Crystal & Symmetry & Method & V/N [A^3/atom] \\
\hline
TcTh & Cmcm & DFT-PBE & 23.2 \\